DD-r2SCANH with spin-orbit coupling predicts that Mg2HfTiO6 in R3 has an excess of the least direct gap over the band gap by DD-r2SCANH of 0.03 eV.

DFT (PBE) gives Eu3Ge5 in Cmcm a volume of 23.3 Å³ per atom.

r2SCAN+rVV10 predicts that monoclinic Br6 K2 Li1 V1 in #12 (remark: the magnetic order is undecided) has a largest atomic moment of 1.81 μB and a magnetisation of 0.00 T.

r2SCAN meta-GGA gives monoclinic Ba1 Li2 N4 Sn2 in #12 an energy of formation of -0.39 eV per atom.

r2SCAN meta-GGA gives rhombohedral ordered Ge₀.₅Si₀.₅ in #166 an energy of formation of 0.01 eV per atom.

r2SCAN meta-GGA gives Li2ZnTiO4 in C2221 a volume of 11.6 Å³ per atom.

In experiments on Fe3P (I-4), the saturation moment per atom is 1.38 μB. r2SCAN meta-GGA gives Fe3P in Fm-3m a net moment of 1.56 μB per atom.

r2SCAN meta-GGA gives rhombohedral Ca3 F4 Mn2 N2 in #166 a volume of 13.1 Å³ per atom.